Q: What does a learned potential, at 300 K with vibrations, on a structure that the potential relaxed and DFT didn't give for Ga3Mo2Zr3B in P6_3/mcm?
A: The finite-temperature volume V at 300 K (MLIP, vibrations included) is 16.29 Å³ per atom.

Q: What does PBEsol, quasi-harmonic to first order give for Al4Zn4YP8 in P3m1?
A: The thermal pressure coefficient αK_T at 300 K (PBEsol) is 1.51 MPa/K.

Q: What does DFT (PBE) give for BaSn3 in Pm-3m (wavelength: 532, thickness: 10)?
A: The chroma C* is 2, the solar absorptance αs (flat surface) is 21 %, the T_vis (daylight, 10 nm thick film) is 23 %, the energy width of the hyperbolic regime is 0.00 eV and the difference in %R between polarizations (λ = 532 nm) is 0 points.

Q: What does DFT (r2SCAN) give for Ru3Zr10Sc7 in P1?
A: The calculated band-gap energy is 0.00 eV.

Task: estimate the DFT (r2SCAN) result for Rh2Ru2Lu5La in P4mm (remark: the magnetic order is undecided).
Answer: maximum local magnetic moment 0.06 μ_B, magnetisation μ0M 0.02 T, unsigned degree of spin polarisation at EF 27 % and E(lowest non-FM order) − E(FM) 3 meV per magnetic atom

Task: estimate the r2SCAN+rVV10 result for RhNa3F6 in Fm-3m.
Answer: V/N 13.5 Å³ per atom

Task: estimate the DFT (r2SCAN) result for LaCs3I4Br2 in P-4.
Answer: magnetic moment per atom 0.00 μB/atom

Q: What does DFT (r2SCAN) give for BiTl2Mg in P4/mmm?
A: The V/N is 28.7 Å³ per atom.